Simulation summary

PBEsol gives NaInI4 (space group I-4) (remark: doubtful: it relaxed to a cell whose proportions differ from the given one's by over 8%) a conduction-band effective mass of 0.65 m0.
LDA predicts that CsNa2I3 (space group P-3m1) has a conduction-band effective mass of 0.29 m0.
PBEsol gives Cd₆S₃Se₂Te (space group No. 157) a conduction-band effective mass of 0.08 m0.
r²SCAN predicts that La₂Zn₂AsSbO₂ (space group No. 99) has a conduction-band effective mass of 0.20 m0.
rVV10 gives Cd₆TeS₅ (space group No. 8) a conduction-band effective mass of 0.08 m0.
PBEsol+U predicts that Cs₅CuO₂Te (space group No. 123) has a conduction-band effective mass of 0.46 m0.
LDA gives CdGa2Se3Te (space group P1) a conduction-band effective mass of 0.12 m0.
TASK gives calcium zinc selenide (CaZn₄Se₅) (space group No. 119) a conduction-band effective mass of 0.21 m0.
r²SCAN predicts that SrSiAs₂ (space group No. 122) has a conduction-band effective mass of 0.39 m0.
HSE06+D3(BJ) predicts that GaIBr (space group No. 12) has a conduction-band effective mass of 0.34 m0.
v2-sregTM gives beryllium gold gallium selenide (Be₂AuGaSe₄) (space group No. 121) a conduction-band effective mass of 0.16 m0.
PBEsol predicts that MgZnNa2F6 (space group Fm-3m) has a conduction-band effective mass of 0.52 m0.
HSE06 gives RbCd₂BO₃BrCl (space group No. 146) a conduction-band effective mass of 0.49 m0.
PBEsol predicts that rubidium potassium silver antimonide (RbK₂Ag₃Sb₂) (space group No. 166) has a conduction-band effective mass of 0.23 m0.
HSE06 gives Co₄P₄SeS₃ (space group No. 146) a conduction-band effective mass of 1.90 m0.
r²SCAN gives HfPb2SiO8 (space group I-4m2) a conduction-band effective mass of 0.26 m0.
r²SCAN gives Al₃GaS₂Te₄ (space group No. 1) a conduction-band effective mass of 0.38 m0.
LDA predicts that yttrium molybdenum nitride (YMoN₃) (space group No. 11) has a conduction-band effective mass of 0.78 m0.
r²SCAN predicts that GaBP₂ (space group No. 156) has a conduction-band effective mass of 0.31 m0.
r2SCAN+SOC predicts that Ca₄N₂HI (space group No. 166) has a conduction-band effective mass of 0.77 m0.
PBEsol gives SrAsPN₄ (space group No. 9) a conduction-band effective mass of 0.66 m0.
LDA predicts that ordered Na₀.₅Li₀.₅O (space group No. 187) has a conduction-band effective mass of 0.65 m0.
HSE06+D3(BJ) predicts that Ag₂TeF₆ (space group No. 148) has a conduction-band effective mass of 1.68 m0.
HSE12s gives GaAl₃N₃P (space group No. 38) a conduction-band effective mass of 0.28 m0.